Calculated properties

Formula; Space group; Case; Functional; Result
Sr₂Ag₅Al₅; Pmmm, #47; -; DFT-r2SCAN; net magnetic moment μ 0.00 μ_B/atom
cubic cadmium(II) sulfide; F4̄3m, #216; -; derived from AMSET without the carriers' screening of phonons (r2SCAN's bands fitted to HSE06's, with spin-orbit coupling), and from the phonons' Boltzmann equation (r2SCAN+rVV10); maximum n-type thermoelectric figure of merit at 600 K (κL scaled from 300 K) 0.0405
chalcopyrite silver aluminium telluride; -; -; r2SCAN+rVV10; net magnetic moment μ 0.00 μ_B/atom
Sm2Cr2Fe15; R-3m; (10-11) surface; DFT-r2SCAN; WF 3.65 eV
LaZnSbO; P4/nmm, #129; -; DFT-r2SCAN; "density 6.62 g/cm³; E_hull (compound itself excluded from the hull) -69 meV atom⁻¹; cohesive energy of the solid 4.63 eV per atom"
Sr₃Ga₄O₉; P1̄, #2; -; the Bethe-Salpeter equation (on r2SCAN's bands); "BSE binding energy of the lowest singlet exciton 0.534 eV; f_osc (first bright exciton, optimal polarization) 1.2 per nm³; total oscillator strength density of the lowest-lying bright exciton 0.39 per nm³; E(first non-dark singlet) − E(S1) 0.000 meV; energy separation from S1 to the first bright excitonic state 0.000 meV"
SbSiTe₃(0001) surface; R3̄, #148; -; DFT-r2SCAN; ionisation energy 5.04 eV
K2InSb; Pbcm; (110) surface; DFT-r2SCAN; specific surface energy 0.27 J/m^2